[HSE06 hybrid DFT] triclinic ordered Zn0.5Cd0.5N6 (space group P1) (remark: doubtful: the cell and its end members may not have kept one structure): energy of mixing from ZnN6 and CdN6 in the C2 structure = -0.744 meV/atom